According to PBEsol, ordered Hf₂In₀.₅Ga₀.₅N (#187) (remark: without LO-TO splitting) has a highest-frequency Γ mode without LO–TO splitting of 545 cm^-1.
According to HSE06, the La₂Rh₃Ge (10-10) surface (#194) (14.6 Å thick layer) has a computed VBM–CBM gap of 0.0 eV.
At the PBEsol level, the LaScNiS₃ (0 1 0) surface (#11) (9.3 Å thick layer) shows a work function φ of 4.2 eV.
According to LDA, the ZrTaSi (1 0 0) surface (#129) (7.6 Å thick layer) (remark: doubtful: it includes the strain energy of another functional's geometry) has a surface energy per unit area of 2.7 J/m².